Calculated properties

Q: What does HSE06 on r2SCAN+rVV10 geometries give for Mg/Hf co-substituted wurtzite GaN with cation-site fractions of 16.7% Mg and 16.7% Hf (σ = 0, single SQS configuration, Ga₃₂Mg₈Hf₈N₄₈) (remark: this method missed its lab check)?
A: The calculated band-gap energy (counting any defect levels) is 2.90 eV.

Task: estimate the HSE06 on r2SCAN+rVV10 geometries result for polar orthorhombic (Pca21) Hf0.5Zr0.5O2 with Ti on 6.25% of the cation sites ((111) film at +1% biaxial strain, one quasi-random Hf15Zr15Ti2O64 cell, uniform polarization reversal with oxygen crossing the cation planes, through Pbcm).
Answer: calculated band-gap energy (at the transition state) 4.67 eV

Q: What does DFT-PBEsol give for polar orthorhombic (Pca21) HfO2 with Sc on 6.25% of the cation sites and Ta on 6.25% of the cation sites (stress-free, one quasi-random Hf28Sc2Ta2O64 cell) (remark: not checked against measurements)?
A: The calculated band-gap energy (counting any defect levels) is 3.75 eV.

Task: estimate the HSE06 on r2SCAN+rVV10 geometries result for wurtzite Al₀.₈₃Sc₀.₁₇N doped with 2.08% Gd on the cation sites (stress-free, single Al₃₉Sc₈GdN₄₈ special quasirandom structure, collective polarization reversal through the hexagonal-BN-like intermediate) (remark: 4f levels left out).
Answer: calculated band-gap energy (at the transition state) 3.49 eV

Q: What does r2SCAN+rVV10 give for the monoclinic P21/c phase of ZrO₂ with 3.12% uncompensated vacancies on the O sublattice (constrained to polar-phase (001) (ε_biaxial = -2%), own most stable orientation, Zr₃₂O₆₂ per cell) (remark: not checked against measurements)?
A: The calculated band-gap energy (counting any defect levels) is 0.96 eV.

Q: What does HSE06 on r2SCAN+rVV10 geometries give for polar orthorhombic (Pca21) HfO2 with Y on 6.25% of the cation sites and Ta on 6.25% of the cation sites (stress-free, one quasi-random Hf28Y2Ta2O64 cell, uniform polarization reversal through the tetragonal structure)?
A: The calculated band-gap energy (at the transition state) is 5.55 eV.

Q: What does HSE06 on r2SCAN+rVV10 geometries give for antipolar o-Hf₀.₅Zr₀.₅O₂ (Pbca) with 12.5% Lu cation substitution compensated by 3.12% vacancies on the O sublattice (σ = 0, single SQS configuration, Hf₁₄Zr₁₄Lu₄O₆₂) (remark: not checked against measurements)?
A: The calculated band-gap energy (counting any defect levels) is 5.34 eV.

Task: estimate the HSE06 on r2SCAN+rVV10 geometries result for Ruddlesden-Popper Ca3Ti2O7 ((001) film at +2% biaxial strain, space group Cmc21) (remark: not checked against measurements).
Answer: calculated band-gap energy 4.15 eV

Task: estimate the DFT (LDA) result for ZrO₂:Mg (Pca2₁, 3.12% cation-site substitution, 1.56% of O sites vacant for charge balance) (epitaxially strained to the (001) plane of the polar phase at -1% biaxial strain, in its own lowest-energy orientation, single Zr₃₁MgO₆₃ SQS) (remark: not checked against measurements).
Answer: calculated band-gap energy (counting any defect levels) 3.58 eV

Q: What does DD-PBE0 on r2SCAN+rVV10 geometries give for Ba-alloyed RP Sr₃Ti₂O₇ (1 Sr → Ba per 2 f.u.) (stress-free, space group Cmmm) (remark: not checked against measurements)?
A: The calculated band-gap energy is 3.55 eV.

Q: What does HSE06 on r2SCAN+rVV10 geometries give for centrosymmetric orthorhombic (Pbcn) HfO₂ with Al dopants on 12.5% and Ta dopants on 12.5% of the metal sites (σ = 0, single SQS configuration, Hf₂₄Al₄Ta₄O₆₄) (remark: not checked against measurements)?
A: The calculated band-gap energy (counting any defect levels) is 5.40 eV.

Q: What does DFT (LDA) give for boron-doped Ga₀.₇₅Sc₀.₂₅N, hexagonal BN-like polymorph with planarity enforced, 12.5% cation-site doping (σ = 0, single SQS configuration, Ga₃₀Sc₁₂B₆N₄₈) (remark: the same calculation in HSE06 missed its lab check)?
A: The calculated band-gap energy (counting any defect levels) is 1.85 eV.

Task: estimate the HSE06 on r2SCAN+rVV10 geometries result for rock salt Al0.75Sc0.25N with Y on 16.7% of the cation sites (stress-free, one quasi-random Al28Sc12Y8N48 cell) (remark: this method missed its lab check).
Answer: calculated band-gap energy (counting any defect levels) 2.02 eV

Task: estimate the HSE06 on r2SCAN+rVV10 geometries result for t-phase Hf₀.₅Zr₀.₅O₂ (P42/nmc) with 12.5% Y (cation-site basis) and 3.12% compensating O vacancies (O-site basis) (epitaxially strained to the (111) plane of the polar phase at -2% biaxial strain, in its own lowest-energy orientation, single Hf₁₄Zr₁₄Y₄O₆₂ SQS) (remark: not checked against measurements).
Answer: calculated band-gap energy (counting any defect levels) 5.68 eV

Task: estimate the HSE06 on r2SCAN+rVV10 geometries result for Mg/Hf co-substituted wurtzite GaN with cation-site fractions of 8.33% Mg and 8.33% Hf (stress-free, single Ga₄₀Mg₄Hf₄N₄₈ special quasirandom structure, collective polarization reversal through the hexagonal-BN-like intermediate).
Answer: calculated band-gap energy (at the transition state) 2.57 eV

Task: estimate the HSE06 on r2SCAN+rVV10 geometries result for wz-Al₀.₆₇Sc₀.₃₃N with Si and compensating vacancies on 12.5% and 4.17% of the cation lattice sites, respectively (stress-free, single Al₂₄Sc₁₆Si₆N₄₈ special quasirandom structure, lowest-barrier path found without constraints for polarization reversal in 48 formula units).
Answer: calculated band-gap energy (at the transition state) 3.60 eV

Task: estimate the HSE06 on r2SCAN+rVV10 geometries result for polar orthorhombic (Pca21) Hf0.5Zr0.5O2 with La on 6.25% of the cation sites and compensating vacancies on 1.56% of the O sites (clamped to the polar phase's (001) plane at -3% biaxial strain, in its own lowest orientation, one quasi-random Hf15Zr15La2O63 cell) (remark: not checked against measurements).
Answer: calculated band-gap energy (counting any defect levels) 5.13 eV

Q: What does r2SCAN+rVV10 give for the 180° domain boundary on (101̄0) in wurtzite GaN (IDB* boundary on {10-10}, +4% equibiaxial strain ⊥ c) (remark: not checked against measurements; small changes of the gap are unreliable)?
A: The calculated band-gap energy (of a single domain, on the supercell's k-mesh) is 1.83 eV, the calculated band-gap energy (with the walls, on the supercell's k-mesh) is 1.80 eV, the valence-band edge shift with respect to the single domain is 0.03 eV and the CBM shift with respect to the single domain is 0.00 eV.

Task: estimate the DFT-PBEsol result for In-substituted m-phase ZrO₂ (P21/c) with an In cation fraction of 12.5% and a compensating O-vacancy fraction of 3.12% (σ = 0, single SQS configuration, Zr₂₈In₄O₆₂) (remark: not checked against measurements).
Answer: calculated band-gap energy (counting any defect levels) 3.47 eV

Q: What does DFT (r2SCAN) give for Hf₀.₇₅Zr₀.₂₅O₂:Ba (Pca2₁, 3.12% cation-site substitution, 1.56% of O sites vacant for charge balance) (σ = 0, single SQS configuration, Hf₂₃Zr₈BaO₆₃) (remark: not checked against measurements)?
A: The calculated band-gap energy (counting any defect levels) is 4.29 eV.

Task: estimate the HSE06 on r2SCAN+rVV10 geometries result for wurtzite AlN doped with 27.1% Sc on the cation sites ((0001) epitaxial film, -1% biaxial strain, alloy modeled by one Al₃₅Sc₁₃N₄₈ SQS, polarization reversal of 48 formula units along the lowest path found without constraints).
Answer: calculated band-gap energy (at the transition state) 4.32 eV

Q: What does hybrid DFT (HSE06) give for monoclinic (P21/c) ZrO2 with In on 12.5% of the cation sites and Nb on 12.5% of the cation sites (stress-free, one quasi-random Zr24In4Nb4O64 cell) (remark: not checked against measurements)?
A: The calculated band-gap energy (counting any defect levels) is 4.52 eV.

Task: estimate the DFT (r2SCAN) result for Ga/Ta-codoped ZrO₂ in the antipolar Pbca phase, 6.25 cation% Ga and 6.25 cation% Ta (σ = 0, single SQS configuration, Zr₂₈Ga₂Ta₂O₆₄) (remark: not checked against measurements).
Answer: calculated band-gap energy (counting any defect levels) 4.08 eV

Q: What does HSE06 on r2SCAN+rVV10 geometries give for Hf₀.₅Zr₀.₅O₂ (Pca2₁) doped with Ge at 6.25% of the cation sublattice (epitaxially strained to the (001) plane of the polar phase at -1% biaxial strain, in its own lowest-energy orientation, single Hf₁₅Zr₁₅Ge₂O₆₄ SQS) (remark: not checked against measurements)?
A: The calculated band-gap energy (counting any defect levels) is 5.51 eV.